Calculated properties

Compound & Space group & System & Theory & Remark & Result \\
\hline
slab model of the orthorhombic Pca21 ZrO$_2$ (011) surface (free-standing, 8 cation layers) & - & polarization along c, fluorine substituted for oxygen 2:1 on both surfaces, 2 O replaced per surface per 38 Å² cell & r2SCAN+rVV10 & not checked against measurements; it may have no barrier to the lower form; only metastable & effective coordination number in cation layer 1 (counted from the polarization's positive face) 5.5; effective coordination number in cation layer 2 (counted from the polarization's positive face) 6.8; effective coordination number in cation layer 3 (counted from the polarization's positive face) 6.4; effective coordination number in cation layer 4 (counted from the polarization's positive face) 6.4; effective coordination number in cation layer 5 (counted from the polarization's positive face) 6.4; effective coordination number in cation layer 6 (counted from the polarization's positive face) 6.5 \\
amorphous In-Ga-Zn oxide (In:Ga:Zn = 5:1:6) & - & In atom (bonded to 6 O at 2.11 to 2.29 Å), defect-free, quenched sample 2 & LAK on r2SCAN geometries & such values missed their lab check, which had only other elements; a learned potential made the glass & quadrupole coupling C_Q of ¹¹⁵In -109 MHz \\
SiClCH3* → SiCH3* + Cl* on the Si-terminated Mo3Si(110) surface & - & - & RPBE//rev-vdW-DF2 & not checked against measurements & reaction energy (each species adsorbed separately) -0.03 eV \\
clean AlN(10-10) surface & - & Al atom (bonded to 3 C, and to N of the surface) of intact adsorbed AlMe3, 1.08 nm⁻² coverage & r2SCAN+rVV10 & at best metastable, as a reacted form is lower & shortest bond length Al-C 1.96 Å; longest bond length Al-C 2.30 Å; bond length Al-N (to the surface) 1.89 Å; height above the adsorbate-free surface's top heavy atom 1.9 Å \\
interstitial O in amorphous InGaZnO4 (cooled at 270 K/ps) & - & charge 0, as a peroxide ion, with O bonded to In at 2.18 Å, In at 2.21 Å, and O bonded to In at 2.11 Å & r2SCAN & a learned potential made the glass & O-O bond length 1.488 Å; highest harmonic wavenumber of the defect's atoms, with the host held 861 cm-1; mean Bader charge of that O -0.72 e \\
clean Ge(001)-2×1, strained by +1.5% in its plane & - & reaction Ge2H6(g) → GeH3* + GeH3* (dissociative adsorption; the two halves go to the two atoms of one dimer) at whichever two nearby dimer atoms give the lowest path (bare Ge and bare Ge), 2.64 nm² cell & transition-state theory on rev-vdW-DF2//r2SCAN+rVV10 & r2SCAN+rVV10 missed its lab check on barriers; a lower path may exist & log10 of the rate of crossing the barrier in s⁻¹ (from the gas at 1 Torr, per free site, 300 °C) -0.2; log10 of the rate of crossing the barrier in s⁻¹ (from the gas at 1 Torr, per free site, 400 °C) 0.1; log10 of the rate of crossing the barrier in s⁻¹ (from the gas at 1 Torr, per free site, 500 °C) 0.4; log10 of the rate constant of crossing the barrier in s⁻¹ (from the adsorbed state, 300 °C) 6.7; log10 of the rate constant of crossing the barrier in s⁻¹ (from the adsorbed state, 400 °C) 7.6; log10 of the rate constant of crossing the barrier in s⁻¹ (from the adsorbed state, 500 °C) 8.3 \\
Ge_Ru defect 3.0 Å below the Ru(10-10) surface & - & - & RPBE on rescaled rev-vdW-DF2 geometries & the same calculation in rev-vdW-DF2 missed its lab check on pure metals & substitution energy (Ge taken from solid Ge, Ru returned to solid Ru) 0.46 eV; segregation energy (from the like site 4.6 Å deep, negative if this site is favored) 0.16 eV \\
a-SiO$_2$ with a surface OH coverage of 4.1 per nm² & - & reaction [C2H3O2]* + MoF6 → F* + [C2H3O2]MoF5 at a full inhibitor layer of acetic acid (bound by AcOH + OH* → C2H3O2* + H2O; 3.4 per nm²), less one molecule per cell,, 1.45 nm² supercell & HSE06-D3(BJ)//r2SCAN+rVV10 & not checked against measurements; one patch of a glass that a learned potential made; the slab has a lower form & reaction energy (from the separated reactants to the adsorbed products) -0.95 eV; reaction energy (from the separated reactants to the separated products) -0.02 eV \\
bond scission of adsorbed WOF$_4$ that gives WOF$_3$* and F* on tungsten (110) & - & - & RPBE//rev-vdW-DF2 & this method puts whole depositions too far uphill & reaction energy (each species adsorbed separately) -0.79 eV \\
amorphous HfSiO$_4$ network & - & one Ne atom, min.-energy site, 1 cell, d(center–nearest atom) = 3.21 Å in pristine glass, min. contact d(Ne···O) = 3.21 Å & rev-vdW-DF2 on r2SCAN+rVV10 geometries & not checked against measurements; a learned potential made the glass & solution energy (from the free gas, negative if bound) -0.12 eV \\
silicon & - & selenium–vacancy pair, charge -1, spin 1/2, about Cs symmetry, nucleus: Se with 3 Si at 2.43 Å, part of the defect, 3.61 Å from the atom with the most spin & r2SCAN on HSE06 geometries & sensitive to the k-mesh; rough, as it's sensitive to the k-mesh; the isotropic part lacks core polarization; in a test radical the isotropic part was over 25% off the all-electron value & isotropic ⁷⁷Se hyperfine coupling a -31.6 MHz; axial ⁷⁷Se hyperfine coupling b (A∥ = a + 2b) -1.61 MHz \\
β-Si3N4 & P63/m & interstitial N, charge -2, spin 1/2, about C1 symmetry, nucleus: Si with 4 N at 1.70 to 1.76 Å, 2.89 Å from the atom with the most spin & PBEsol on HSE06 geometries & this charge is never the stable one; the isotropic part lacks core polarization & isotropic ²⁹Si hyperfine coupling a 3.01 MHz; axial ²⁹Si hyperfine coupling b (A∥ = a + 2b) -0.57 MHz \\
ordered In$_{0.75}$Al$_{0.25}$As & P-43m, #215 & boron in an interstitial position, ordered compound, μ$_i$ set to the pure elements & rev-vdW-DF2 with HSE06 band edges & a lower state may be missing; not checked against measurements & formation energy with Fermi level in mid gap 3.22 eV; most stable charge with Fermi level in mid gap 1 e \\
clean RuAl(110) surface after uptake of 4.0 Br atoms/nm² & - & 1.00 nm² surface cell & r2SCAN+rVV10 & r2SCAN+rVV10's magnetism here may be an artefact & number of broken back bonds in the cell 0.0 \\
titanium & P6$_3$/mmc, #194 & carbon in an interstitial position, lowest-energy site, C coordinated by 6 Ti, relative to C in diamond & RPBE on rescaled r2SCAN geometries & the same calculation in r2SCAN missed its lab check on heats of solution & solution energy (without zero-point energy) -1.69 eV \\
pair of neutral Co and Zn atoms in vacuum & - & lowest state found, E(AB) − E(A) − E(B) & scalar-relativistic Hartree-Fock & not checked against measurements & interaction energy (1.2 Å apart) 40.66 eV; interaction energy (1.3 Å apart) 26.80 eV; interaction energy (1.4 Å apart) 18.17 eV; interaction energy (1.5 Å apart) 12.68 eV; interaction energy (1.6 Å apart) 9.092 eV; interaction energy (1.8 Å apart) 5.120 eV \\
aqueous-phase [Pb(HPO$_4$)(H$_2$O)$_3$] & - & distorted pyramidal, with the ion at the apex, singlet, ligand bound by 1 phosphoryl O, protonated at phosphoryl O; ligand, in any protonation state: phosphate & ωB97M-V/SMD//B3LYP-D4 with no outer waters & - & intrinsic atomic orbital charge on Pb 1.36 e; intrinsic atomic orbital charge on the HPO4 ligand -1.51 e; mean intrinsic atomic orbital charge per water ligand 0.05 e; intrinsic atomic orbital charge on the most positive H 0.424 e \\
the gas-phase reaction Zr(N(CH3)2)4 → ZrH(N(CH3)2)3 + CH3NCH2 & - & - & PBE0-D3(BJ) & - & magnitude of the transition state's imaginary frequency 149 cm-1; C-H distance in the transition state (breaking bond) 2.331 Å; Zr-N distance in the transition state (breaking bond) 2.444 Å; Zr-H distance in the transition state (forming bond) 1.94 Å \\
gas-phase electron–SbO$_2$F collision process yielding the SbOF⁺ fragment ion, a neutral O atom and 2 free electrons & - & - & r2SCAN-D4//ωB97X-D3(BJ) & not checked against measurements & thermochemical threshold energy at 0 K 12.51 eV \\
N impurity at the coincidence interface of (111)-oriented Cu and (0001)-oriented Ru & - & most favorable interstitial site, one solute per 0.72 nm² of interface, 13:12 coincidence of surface cells, twist angle 16.1°, in-plane strains of -2.7% and -2.7% in Ru & r2SCAN & not checked against measurements; an idealized interface, with no sites tried inside the Ru & segregation energy from an interstitial site in bulk Cu (negative if bound) -1.72 eV \\
gaseous TaCl(NH2)⁺ & - & triplet, cation of: amidochlorotantalum & ωB97X-D3(BJ) & a ground state's spin is unsure & Hirshfeld charge on the Ta atom 0.92 e; Hirshfeld charge on the Cl atom 0.00 e; Hirshfeld charge on the amido ligand 0.08 e; Hirshfeld spin population on the Ta atom 1.93; Hirshfeld spin population on the Cl atom 0.05; Hirshfeld spin population on the amido ligand 0.02 \\
gas-phase reaction Co(Me-amd)2 → Co(Me-amd)(CH3) + CH3NCNCH3 & - & Me-amd: N,N'-dimethylacetamidinate & RPBE//PBE0-D3(BJ) & not checked against measurements; a ground state's spin is unsure & reaction enthalpy at 298 K 156.7 kJ/mol \\
amorphous HfO2 on amorphous In3GaZn2O8 & - & O atom (bonded to 1 Zn at 1.96 Å and 3 In at 2.12 to 2.37 Å; 6.4 Å into the amorphous In3GaZn2O8 from the interface) in a stack & r2SCAN ΔSCF on HSE06 geometries & atoms' shifts narrowly missed their lab check; one small model of the interface & core-level O 1s binding-energy shift (relative to the mean line inside the amorphous In3GaZn2O8) -0.06 eV \\
conversion of adsorbed CHCHCHCCHC and adsorbed oxygen into adsorbed CCHCHCCHC and adsorbed OH on Rh(111) & - & - & RPBE//rev-vdW-DF2 & not checked against measurements & reaction energy (each species adsorbed separately) 0.05 eV \\